DFT results

Crystal, Space group, Case, Functional, Result
rhombohedral GeBiSe3, R-3, on the lattice of SiBiSe3, evGW@r²SCAN, calculated band-gap energy 1.38 eV
CsAuC2, P42/mmc, -, PBEsol, electron effective mass m* 0.35 m_e